Calculations on triclinic C10H13Cl3S2Se (P-1) with hybrid DFT (HSE06) yield a calculated band gap of 3.52 eV.
With hybrid DFT (HSE06), we obtain for monoclinic Bi2CuPtO6 (P21/c) a calculated band gap of 2.01 eV.
With hybrid DFT (HSE06), we obtain for orthorhombic AgNiF3 (Cmcm) a calculated band gap of 3.72 eV.
Calculations on orthorhombic La7VO7Se5 (Cmcm) with hybrid DFT (HSE06) yield a calculated band gap of 2.18 eV.
Calculations on FrAgPaSe3 (Cmcm) with r²SCAN+rVV10 yield a calculated band gap of 0.86 eV.
Calculations on monoclinic Ag2ZnMnO4 (P2/m) with GW (G0W0@r²SCAN) yield a calculated band gap of 1.60 eV.
With hybrid DFT (HSE06), we obtain for monoclinic NaLiGe2F6 (C2/c) a calculated band gap of 5.06 eV.
With hybrid DFT (HSE06), we obtain for tetragonal beta-bismuth(III) oxide a calculated band gap of 2.68 eV. As measured, it has a band gap of 2.58 eV (β, indirect).